{"formula": "Ca3Ge5Si", "sg": "R3", "case": "-2.4% biaxial strain in the (0001) plane, other dimensions held", "xc": "r2SCAN meta-GGA", "calculated E_gap [eV]": 0.00}